Relaxed structures from a DFT study of B2H6 adsorbed on bare wurtzite ZnO(10-10)

They can include metastable forms and reference structures, such as a clean host or a free molecule. Learned potentials proposed many of the starting structures, and made any amorphous part.

A slab (B2H6O64Zn64), relaxed in r2SCAN+rVV10 with the first 64 atoms held:
136
Lattice="12.9027 0 0 0 10.3924 0 0 0 30" pbc="T T F"
O 1.611 1.972 5
O 4.837 1.972 5
O 8.062 1.972 5
O 11.288 1.972 5
O 1.611 7.168 5
O 4.837 7.168 5
O 8.062 7.168 5
O 11.288 7.168 5
Zn 1.607 0.163 5.344
Zn 4.833 0.163 5.344
Zn 8.059 0.163 5.344
Zn 11.284 0.163 5.344
Zn 1.607 5.359 5.344
Zn 4.833 5.359 5.344
Zn 8.059 5.359 5.344
Zn 11.284 5.359 5.344
Zn 3.224 2.578 5.815
Zn 6.45 2.578 5.815
Zn 9.675 2.578 5.815
Zn 12.901 2.578 5.815
Zn 3.224 7.774 5.815
Zn 6.45 7.774 5.815
Zn 9.675 7.774 5.815
Zn 12.901 7.774 5.815
O 3.22 4.541 5.964
O 6.446 4.541 5.964
O 9.671 4.541 5.964
O 12.897 4.541 5.964
O 3.22 9.737 5.964
O 6.446 9.737 5.964
O 9.671 9.737 5.964
O 12.897 9.737 5.964
O 0.003 1.941 7.765
O 3.228 1.941 7.765
O 6.454 1.941 7.765
O 9.68 1.941 7.765
O 0.003 7.137 7.765
O 3.228 7.137 7.765
O 6.454 7.137 7.765
O 9.68 7.137 7.765
Zn -0.001 5.179 7.878
Zn 3.225 5.179 7.878
Zn 6.45 5.179 7.878
Zn 9.676 5.179 7.878
Zn -0.001 10.376 7.878
Zn 3.225 10.376 7.878
Zn 6.45 10.376 7.878
Zn 9.676 10.376 7.878
Zn 1.616 2.556 8.675
Zn 4.841 2.556 8.675
Zn 8.067 2.556 8.675
Zn 11.293 2.556 8.675
Zn 1.616 7.752 8.675
Zn 4.841 7.752 8.675
Zn 8.067 7.752 8.675
Zn 11.293 7.752 8.675
O 1.612 4.53 8.758
O 4.838 4.53 8.758
O 8.064 4.53 8.758
O 11.289 4.53 8.758
O 1.612 9.726 8.758
O 4.838 9.726 8.758
O 8.064 9.726 8.758
O 11.289 9.726 8.758
O 1.597 1.944 10.577
O 4.846 1.938 10.565
O 8.08 1.944 10.57
O 11.294 1.931 10.551
Zn 1.627 5.163 10.622
Zn 4.845 5.156 10.642
Zn 8.06 5.16 10.627
Zn 11.291 5.173 10.614
O 1.589 7.137 10.57
O 4.835 7.131 10.563
O 8.076 7.134 10.562
O 11.292 7.139 10.56
Zn 1.611 10.359 10.642
Zn 4.839 10.354 10.641
Zn 8.063 10.362 10.64
Zn 11.29 10.355 10.635
Zn 3.224 2.586 11.438
Zn 3.215 7.772 11.442
Zn 6.456 7.777 11.438
Zn 9.691 7.812 11.449
Zn 9.705 2.547 11.487
Zn 12.873 2.546 11.497
Zn 6.465 2.584 11.451
O 3.228 4.546 11.547
O 9.688 4.518 11.51
O 12.9 4.517 11.501
Zn 12.88 7.809 11.475
O 3.224 9.731 11.543
O 6.452 9.736 11.548
O 6.458 4.544 11.553
O 9.678 9.764 11.556
O 12.9 9.763 11.563
O 3.238 1.937 13.348
Zn 0.138 5.198 13.336
O 9.658 7.143 13.324
O 6.471 1.951 13.367
O 9.75 1.962 13.395
O 12.819 1.962 13.422
Zn 9.583 5.198 13.354
O 3.203 7.137 13.362
O 6.454 7.138 13.353
O 12.889 7.144 13.369
Zn 3.238 5.168 13.502
Zn 6.46 5.171 13.505
Zn 3.229 10.364 13.487
Zn 6.452 10.375 13.496
Zn 9.72 10.363 13.515
Zn 12.847 10.355 13.523
Zn 1.597 2.684 13.972
Zn 8.102 2.716 14.02
Zn 4.847 2.759 13.975
Zn 4.831 7.945 13.964
Zn 1.594 7.984 13.978
Zn 8.063 7.982 13.961
O 11.313 4.689 14.221
Zn 11.257 7.793 14.24
O 1.622 4.509 14.275
O 8.08 4.549 14.297
O 4.848 4.569 14.321
O 11.282 9.657 14.344
O 1.601 9.798 14.302
O 4.84 9.756 14.302
O 8.075 9.79 14.306
Zn 11.273 2.669 14.37
B 11.469 5.279 15.533
H 10.891 6.4 15.641
H 9.684 3.048 15.96
H 12.572 5.304 16.002
H 11.764 2.881 16.112
H 10.67 4.655 16.451
B 10.696 3.355 16.555
H 10.678 3.133 17.727

A slab (B2H6O64Zn64), relaxed in r2SCAN+rVV10 with the first 64 atoms held:
136
Lattice="12.9027 0 0 0 10.3924 0 0 0 30" pbc="T T F"
O 1.611 1.972 5
O 4.837 1.972 5
O 8.062 1.972 5
O 11.288 1.972 5
O 1.611 7.168 5
O 4.837 7.168 5
O 8.062 7.168 5
O 11.288 7.168 5
Zn 1.607 0.163 5.344
Zn 4.833 0.163 5.344
Zn 8.059 0.163 5.344
Zn 11.284 0.163 5.344
Zn 1.607 5.359 5.344
Zn 4.833 5.359 5.344
Zn 8.059 5.359 5.344
Zn 11.284 5.359 5.344
Zn 3.224 2.578 5.815
Zn 6.45 2.578 5.815
Zn 9.675 2.578 5.815
Zn 12.901 2.578 5.815
Zn 3.224 7.774 5.815
Zn 6.45 7.774 5.815
Zn 9.675 7.774 5.815
Zn 12.901 7.774 5.815
O 3.22 4.541 5.964
O 6.446 4.541 5.964
O 9.671 4.541 5.964
O 12.897 4.541 5.964
O 3.22 9.737 5.964
O 6.446 9.737 5.964
O 9.671 9.737 5.964
O 12.897 9.737 5.964
O 0.003 1.941 7.765
O 3.228 1.941 7.765
O 6.454 1.941 7.765
O 9.68 1.941 7.765
O 0.003 7.137 7.765
O 3.228 7.137 7.765
O 6.454 7.137 7.765
O 9.68 7.137 7.765
Zn -0.001 5.179 7.878
Zn 3.225 5.179 7.878
Zn 6.45 5.179 7.878
Zn 9.676 5.179 7.878
Zn -0.001 10.376 7.878
Zn 3.225 10.376 7.878
Zn 6.45 10.376 7.878
Zn 9.676 10.376 7.878
Zn 1.616 2.556 8.675
Zn 4.841 2.556 8.675
Zn 8.067 2.556 8.675
Zn 11.293 2.556 8.675
Zn 1.616 7.752 8.675
Zn 4.841 7.752 8.675
Zn 8.067 7.752 8.675
Zn 11.293 7.752 8.675
O 1.612 4.53 8.758
O 4.838 4.53 8.758
O 8.064 4.53 8.758
O 11.289 4.53 8.758
O 1.612 9.726 8.758
O 4.838 9.726 8.758
O 8.064 9.726 8.758
O 11.289 9.726 8.758
O 1.612 1.931 10.55
O 4.825 1.944 10.57
O 8.06 1.938 10.565
O 11.308 1.944 10.577
Zn 1.613 5.173 10.614
Zn 4.844 5.16 10.627
Zn 8.059 5.156 10.642
Zn 11.277 5.163 10.622
O 1.613 7.139 10.56
O 4.83 7.134 10.562
O 8.07 7.131 10.563
O 11.316 7.137 10.57
Zn 1.614 10.355 10.635
Zn 4.841 10.362 10.641
Zn 8.065 10.354 10.641
Zn 11.293 10.359 10.642
Zn 9.681 2.587 11.438
Zn 3.215 7.812 11.449
Zn 6.449 7.777 11.438
Zn 9.691 7.772 11.442
Zn 0.032 2.546 11.497
Zn 3.2 2.547 11.487
Zn 6.441 2.583 11.452
O 0.004 4.517 11.501
O 3.215 4.518 11.51
O 9.676 4.546 11.548
Zn 0.025 7.809 11.475
O 6.452 9.736 11.548
O 9.68 9.731 11.543
O 6.446 4.544 11.552
O 0.004 9.763 11.563
O 3.226 9.764 11.556
O 9.667 1.937 13.348
Zn 12.766 5.198 13.335
O 3.247 7.142 13.324
O 0.086 1.961 13.422
O 3.155 1.961 13.395
O 6.434 1.951 13.368
Zn 3.321 5.198 13.354
O 0.016 7.144 13.369
O 6.452 7.138 13.353
O 9.702 7.137 13.362
Zn 6.445 5.171 13.504
Zn 9.667 5.168 13.503
Zn 0.058 10.355 13.523
Zn 3.184 10.362 13.515
Zn 6.452 10.375 13.496
Zn 9.675 10.364 13.487
Zn 4.802 2.716 14.021
Zn 11.308 2.684 13.972
Zn 8.058 2.759 13.975
Zn 8.074 7.945 13.963
Zn 4.842 7.981 13.961
Zn 11.311 7.984 13.978
O 1.591 4.688 14.22
Zn 1.648 7.793 14.24
O 4.825 4.55 14.296
O 11.282 4.508 14.275
O 8.057 4.569 14.321
O 1.623 9.657 14.345
O 4.829 9.789 14.306
O 8.064 9.757 14.302
O 11.304 9.798 14.302
Zn 1.632 2.668 14.37
B 1.438 5.276 15.533
H 2.015 6.398 15.641
H 3.224 3.045 15.961
H 0.336 5.3 16.003
H 1.144 2.877 16.112
H 2.24 4.652 16.45
B 2.212 3.352 16.556
H 2.23 3.13 17.727

A slab (B2H6O64Zn64), relaxed in r2SCAN+rVV10 with the first 64 atoms held:
136
Lattice="12.9027 0 0 0 10.3924 0 0 0 30" pbc="T T F"
O 1.611 1.972 5
O 4.837 1.972 5
O 8.062 1.972 5
O 11.288 1.972 5
O 1.611 7.168 5
O 4.837 7.168 5
O 8.062 7.168 5
O 11.288 7.168 5
Zn 1.607 0.163 5.344
Zn 4.833 0.163 5.344
Zn 8.059 0.163 5.344
Zn 11.284 0.163 5.344
Zn 1.607 5.359 5.344
Zn 4.833 5.359 5.344
Zn 8.059 5.359 5.344
Zn 11.284 5.359 5.344
Zn 3.224 2.578 5.815
Zn 6.45 2.578 5.815
Zn 9.675 2.578 5.815
Zn 12.901 2.578 5.815
Zn 3.224 7.774 5.815
Zn 6.45 7.774 5.815
Zn 9.675 7.774 5.815
Zn 12.901 7.774 5.815
O 3.22 4.541 5.964
O 6.446 4.541 5.964
O 9.671 4.541 5.964
O 12.897 4.541 5.964
O 3.22 9.737 5.964
O 6.446 9.737 5.964
O 9.671 9.737 5.964
O 12.897 9.737 5.964
O 0.003 1.941 7.765
O 3.228 1.941 7.765
O 6.454 1.941 7.765
O 9.68 1.941 7.765
O 0.003 7.137 7.765
O 3.228 7.137 7.765
O 6.454 7.137 7.765
O 9.68 7.137 7.765
Zn -0.001 5.179 7.878
Zn 3.225 5.179 7.878
Zn 6.45 5.179 7.878
Zn 9.676 5.179 7.878
Zn -0.001 10.376 7.878
Zn 3.225 10.376 7.878
Zn 6.45 10.376 7.878
Zn 9.676 10.376 7.878
Zn 1.616 2.556 8.675
Zn 4.841 2.556 8.675
Zn 8.067 2.556 8.675
Zn 11.293 2.556 8.675
Zn 1.616 7.752 8.675
Zn 4.841 7.752 8.675
Zn 8.067 7.752 8.675
Zn 11.293 7.752 8.675
O 1.612 4.53 8.758
O 4.838 4.53 8.758
O 8.064 4.53 8.758
O 11.289 4.53 8.758
O 1.612 9.726 8.758
O 4.838 9.726 8.758
O 8.064 9.726 8.758
O 11.289 9.726 8.758
O 1.631 1.943 10.576
O 4.838 1.931 10.55
O 8.051 1.944 10.57
O 11.286 1.938 10.565
Zn 1.6 5.162 10.622
Zn 4.838 5.173 10.614
Zn 8.07 5.16 10.627
Zn 11.284 5.156 10.642
O 1.639 7.137 10.57
O 4.839 7.139 10.56
O 8.055 7.134 10.562
O 11.296 7.131 10.563
Zn 1.616 10.359 10.642
Zn 4.839 10.355 10.635
Zn 8.067 10.362 10.64
Zn 11.291 10.353 10.641
Zn 0.004 2.586 11.438
Zn 0.014 7.772 11.442
Zn 6.44 7.813 11.449
Zn 9.675 7.777 11.438
Zn 3.258 2.546 11.497
Zn 6.426 2.547 11.487
Zn 9.667 2.583 11.451
O -0.001 4.546 11.548
O 3.23 4.517 11.501
O 6.441 4.518 11.51
Zn 3.251 7.809 11.475
O 0.003 9.731 11.543
O 9.677 9.736 11.548
O 9.672 4.544 11.553
O 3.23 9.762 11.563
O 6.452 9.765 11.556
O 12.892 1.937 13.348
Zn 3.09 5.197 13.336
O 6.473 7.143 13.324
O 3.311 1.961 13.422
O 6.381 1.961 13.396
O 9.66 1.951 13.367
Zn 6.547 5.199 13.353
O 0.025 7.137 13.362
O 3.242 7.143 13.369
O 9.678 7.138 13.353
Zn 9.671 5.171 13.505
Zn 12.893 5.168 13.503
Zn 3.283 10.355 13.523
Zn 6.41 10.363 13.516
Zn 9.678 10.375 13.496
Zn 12.901 10.364 13.487
Zn 1.631 2.684 13.972
Zn 8.028 2.717 14.02
Zn 11.284 2.759 13.975
Zn 11.3 7.945 13.964
Zn 1.635 7.984 13.978
Zn 8.068 7.982 13.961
O 4.818 4.688 14.22
Zn 4.874 7.793 14.24
O 1.605 4.508 14.274
O 8.05 4.55 14.297
O 11.283 4.569 14.321
O 4.848 9.657 14.345
O 1.627 9.798 14.302
O 8.055 9.79 14.306
O 11.29 9.757 14.303
Zn 4.857 2.667 14.37
B 4.664 5.276 15.532
H 5.244 6.396 15.64
H 6.443 3.036 15.967
H 3.562 5.302 16.002
H 4.361 2.881 16.11
H 5.466 4.651 16.45
B 5.43 3.35 16.557
H 5.442 3.13 17.729
